DFT results

MoWTaTi [Pm] was studied in PET-OMat-S (machine-learned potential), where its ΔEf equals -0.06 eV atom⁻¹.

eta-Sn4Au [Ccce] was studied in DFT-r2SCAN, where its ΔEf equals 0.03 eV atom⁻¹. When Sn4Au (η, PtSn4 type, Aea2) is measured, the formation enthalpy is -39.5 kJ/mol.

RuTi2Zr [P4mm] was studied in DFT-HSE06, where its ΔEf equals -0.37 eV atom⁻¹.

Within DFT-HSE06, HfBaAs2O8 [C2/m] is found to have a ΔEf of -2.32 eV atom⁻¹.

AlGa2BSb3As [Pm] was studied in DFT-PBEsol, where its ΔEf equals 0.04 eV atom⁻¹.

AuCaH3 [R3m] was studied in r2SCAN+rVV10, where its ΔEf equals -0.34 eV atom⁻¹.

AgCuZnSiTeSe3 [P1] was studied in r2SCAN+D4, where its ΔEf equals -0.37 eV atom⁻¹.

Within DFT (LDA), MgCsSb [P4/nmm] is found to have a ΔEf of -0.66 eV atom⁻¹.